First-principles data

Ge (Fd-3m), Au on Ge's site at the 30° Shockley partial, Burgers vector 1/6⟨112⟩, line along ⟨110⟩, glide plane (111), core structure: glide set, with its core atoms paired along the line, one defect per 16.1 Å of line by r²SCAN => distance from Au to its nearest atom (at the core, charge -1) 2.47 Å, Löwdin charge of Au (at the core, charge -1) 0.69 e, distance of its best site from the core's centre (charge -1) 2.1 Å, excess Voronoi volume of its best site in the clean core (charge -1) 8.5 %
an extra Au atom in amorphous La2O3, charge -1, mean over cells' lowest sites by r²SCAN (remark: this method missed its lab check; a learned potential made the glass) => distance from Au to its nearest atom 3.07 Å